{"formula": "(001)-oriented monoclinic RhAsP surface", "sg": "P2₁/c", "case": "thickness t = 8.2 Å", "xc": "PET-OMAD-S (machine-learned potential)", "surface formation energy [J/m^2]": 1.23}
{"formula": "monoclinic SrV₂O₅", "sg": "P2₁/m", "case": "Vac_O[0] (next to 1 V), 32-atom simulation cell", "xc": "r2SCAN+D3(BJ)-ATM", "net μ_spin per cell [Bohr magnetons]": 2, "max. atomic spin moment ms [Bohr magnetons]": 1.856}
{"formula": "(110)-oriented tetragonal Ba₄Mg₃Ag surface", "sg": "P4/mmm", "case": "thickness t = 5.9 Å", "xc": "hybrid DFT (HSE06)", "computed electronic band gap [eV]": 0.00}
{"formula": "Co3Ni2", "sg": "R-3m", "case": "(10-11) surface, 6.3 Å film", "xc": "MEAM (force field)", "surface formation energy [J/m^2]": 2.04}
{"formula": "(010)-oriented monoclinic Hf₅Zr₂N₂ surface", "sg": "C2/m", "case": "thickness t = 8.8 Å", "xc": "MS-PBEl", "E_vac − EF [eV]": 3.31}
{"formula": "tetragonal ScPd₅Si", "sg": "P4/mmm", "case": "Pb_Si, site fraction 1/4", "xc": "hybrid DFT (HSE06)", "electronic density of states near the Fermi level (within about 0.4 eV) [states/eV per atom]": 0.164}
{"formula": "monoclinic Ag₂Al₂SSe₃", "sg": "C2", "case": "P_S, site fraction 1/4", "xc": "PET-OMat-S (machine-learned potential)", "substitution energy E_sub [eV]": 1.52}
{"formula": "Bi2OSF2", "sg": "Pmc21", "case": "(110) surface, 6.9 Å film", "xc": "DFT-PBEsol", "IP [eV]": 6.44}